Compound, Symmetry, Method, Volume [Å³/atom]
NaP₄N₇, "Pmn2₁, #31", DFT-r2SCAN, 11.5
NaOs₂F₁₁ (sodium osmium fluoride), "I4/mcm, #140", DFT-r2SCAN, 15.1